C15 TaV2 in No. 227, Mn_{V} center, 1 of 16 replaced | MS-PBEl (remark: doubtful: it includes the strain energy of another functional's geometry) | substitution energy: -0.85 eV
hexagonal Zr3Co2PdAl3 in No. 189 | HSE06 hybrid DFT (remark: doubtful: it includes the strain energy of another functional's geometry) | energy of formation: -0.56 eV per atom
HfZr4Al in Amm2 | DFT (PBEsol) | energy of formation: -0.14 eV per atom
TaNbInC in P-6m2, neutral Ta interstitial, 32-atom cell | HSE12s | density of states within about 0.4 eV of the Fermi level: 0.344 states/eV per atom
TlInF3 in C2/m, (110) surface, 8.4 Å film | vdW-DF3-opt1 | ionization potential: 6.20 eV
(10-10) hexagonal MnFeSi surface in No. 189, d_slab = 16.4 Å | r2SCAN meta-GGA | work function: 4.41 eV
rhombohedral Ba2AuP in No. 160 | SevenNet-0 (machine-learned potential) | bulk modulus: 22 GPa
YScAl2N4 in P2/m, neutral Al-on-Y antisite, 32-atom cell, from the pure elements | r2SCAN meta-GGA | defect formation energy: 0.77 eV
monoclinic Na4Y2ScInSe8 in No. 12 | r2SCAN meta-GGA | volume: 24.6 Å³ per atom
TiMoReS6, sheet | HSE06 hybrid DFT | work function: 5.61 eV
AgBi2F8 in C2/m, (110) surface, 7.0 Å film | HSE06 hybrid DFT | computed band gap: 0.00 eV
orthorhombic TlCdZrF7 in No. 63, neutral Tl_{Zr} center, 40-atom simulation cell | r2SCAN meta-GGA | net spin moment of the cell: 1 μB | largest spin moment on one atom: 0.201 μB